DFT results

[optB88-vdW on rev-vdW-DF2 geometries] bare Cu(110), ordered monolayer of the thiol C12H26S (R-SH → RS* + ½ H2, R = dodecyl), 3.72 molecules per nm², 1 per cell (remark: this kind of calculation missed its lab check; without the metal adatoms that real thiolates bind; such changes were mostly too negative; noisy by about 0.05 eV; a thicker slab binds a little more weakly): work function shift relative to the uncoated surface = -0.74 eV
[optB88-vdW on rev-vdW-DF2 geometries] uncoated GaN(101̄0) substrate, ordered monolayer of the thiol C4H10S (R-SH → RS* + H*, R = butyl, H* on a surface anion), 3.04 molecules/nm², 1 per cell (remark: this kind of calculation missed its lab check; such changes were mostly too negative): vacuum level shift ΔE_vac on coating, excluding band bending = -0.27 eV
[r²SCAN+rVV10 on rev-vdW-DF2 geometries] unmodified platinum (111), ordered monolayer of the amine C6H7N (R-NH2 → RNH2*, R = phenyl), 5 molecules/nm², 2 per cell (remark: this kind of calculation missed its lab check; such changes were mostly too negative; not every molecule is bonded to the surface): work function shift relative to the uncoated surface = -2.12 eV
[optB88-vdW on rev-vdW-DF2 geometries] unmodified aluminum (111), ordered monolayer of the thiol C6HF5S (R-SH → RS* + ½ H2, R = pentafluorophenyl), 2.9 molecules/nm², 1 per cell (remark: this kind of calculation missed its lab check; such changes were mostly too negative; noisy by about 0.05 eV; a thicker slab binds a little more weakly): work function shift relative to the uncoated surface = 0.70 eV
[optB88-vdW on rev-vdW-DF2 geometries] unmodified ruthenium (101̄0), ordered monolayer of the carboxylic acid C5H10O2 (R-COOH → RCOO* + ½ H2, R = butyl), 4.36 molecules/nm², 1 per cell (remark: this kind of calculation missed its lab check; such changes were mostly too negative; noisy by about 0.05 eV): work function shift relative to the uncoated surface = -1.42 eV
[rev-vdW-DF2] uncovered (110) surface of TiO₂ with the rutile structure, ordered monolayer of the amine C4H11N (R-NH2 → RNH2*, R = butyl), 3.49 molecules/nm², 2 per cell (remark: this kind of calculation missed its lab check; sensitive to the slab's thickness; such changes were mostly too negative): vacuum level shift ΔE_vac on coating, excluding band bending = -2.07 eV
[BEEF-vdW on rev-vdW-DF2 geometries] bare rutile SnO2(110), ordered monolayer of the carboxylic acid C13H10O2 (R-COOH → RCOO* + H*, R = biphenyl-4-yl, H* on a surface anion), 2.33 molecules per nm², 1 per cell (remark: this kind of calculation missed its lab check; sensitive to the slab's thickness; such changes were mostly too negative): vacuum level shift ΔE_vac on coating, excluding band bending = -1.94 eV
[r²SCAN+rVV10 on rev-vdW-DF2 geometries] unmodified cobalt (0001), ordered monolayer of the carboxylic acid C19H38O2 (R-COOH → RCOO* + ½ H2, R = octadecyl), 4.76 molecules/nm², 1 per cell (remark: this kind of calculation missed its lab check; such changes were mostly too negative): work function shift relative to the uncoated surface = -1.72 eV
[rev-vdW-DF2] bare monoclinic ZrO2(-111), ordered monolayer of the alcohol C10H5F17O (R-OH → RO* + H*, R = 1H,1H,2H,2H-perfluorodecyl, H* on a surface anion), 3.38 molecules per nm², 3 per cell (remark: this kind of calculation missed its lab check; such changes were mostly too negative; protons moved, so the layer isn't quite the equation's product): vacuum level shift ΔE_vac on coating, excluding band bending = 0.01 eV
[optB88-vdW on rev-vdW-DF2 geometries] unmodified rhodium (111), ordered monolayer of the phosphonic acid C6H7O3P (R-PO(OH)2 → RPO3* + H2, R = phenyl), 3.22 molecules/nm², 1 per cell (remark: this kind of calculation missed its lab check; such changes were mostly too negative; noisy by about 0.05 eV): work function shift relative to the uncoated surface = -1.09 eV
[BEEF-vdW on rev-vdW-DF2 geometries] uncoated AlN(101̄0) substrate, ordered monolayer of the phosphonic acid C11H26NO3P (R-PO(OH)2 → RPO3H* + H*, R = 11-aminoundecyl, H* on a surface anion), 4.32 molecules/nm², 2 per cell (remark: this kind of calculation missed its lab check; such changes were mostly too negative; protons moved, so the layer isn't quite the equation's product; the molecules pull a cation off the surface, and may etch it): vacuum level shift ΔE_vac on coating, excluding band bending = -1.49 eV
[rev-vdW-DF2] unmodified tantalum (110), ordered monolayer of the carboxylic acid C12H24O2 (R-COOH → RCOO* + ½ H2, R = undecyl), 5.21 molecules/nm², 2 per cell (remark: this kind of calculation missed its lab check; such changes were mostly too negative; a carboxylate has bent over, and binds through its carbon too): work function shift relative to the uncoated surface = -1.29 eV
[optB88-vdW on rev-vdW-DF2 geometries] uncoated NiAl(110) substrate, ordered monolayer of the phosphonic acid C6H7O3P (R-PO(OH)2 → RPO3H* + ½ H2, R = phenyl), 4.33 molecules/nm², 2 per cell (remark: this kind of calculation missed its lab check; such changes were mostly too negative; noisy by about 0.05 eV): work function shift relative to the uncoated surface = -2.00 eV
[optB88-vdW on rev-vdW-DF2 geometries] unmodified palladium (111), ordered monolayer of the carboxylic acid C7H6O2 (R-COOH → RCOO* + ½ H2, R = phenyl), 3.81 molecules/nm², 2 per cell (remark: this kind of calculation missed its lab check; r2SCAN+rVV10's magnetism here may be an artefact; such changes were mostly too negative; noisy by about 0.05 eV): work function shift relative to the uncoated surface = -1.39 eV
[rev-vdW-DF2] uncoated RuO₂(110) substrate, ordered monolayer of the carboxylic acid C19H38O2 (R-COOH → RCOO* + H*, R = octadecyl, H* on a surface anion), 3.4 molecules/nm², 2 per cell (remark: this kind of calculation missed its lab check; r2SCAN+rVV10's magnetism here may be an artefact; such changes were mostly too negative; without spin, though the layer may be magnetic): work function shift relative to the uncoated surface = -0.87 eV
[optB88-vdW on rev-vdW-DF2 geometries] bare monoclinic HfO2(001), ordered monolayer of the alcohol C10H5F17O (R-OH → RO* + H*, R = 1H,1H,2H,2H-perfluorodecyl, H* on a surface anion), 1.9 molecules per nm², 1 per cell (remark: this kind of calculation missed its lab check; such changes were mostly too negative; the surface may rebuild to a lower form; the reference surface relaxed to a lower form): vacuum level shift ΔE_vac on coating, excluding band bending = -0.60 eV